Hf$_{2}$SSe$_{3}$ (Pmn2$_{1}$, orthorhombic), two-dimensional structure, number of layers: 3; LDA (remark: doubtful); electron affinity 5.3 eV
Al$_{3}$B$_{2}$As$_{5}$ (I-4m2, tetragonal), (100) surface, slab thickness = 3.7 Å; LDA; electron affinity 3.8 eV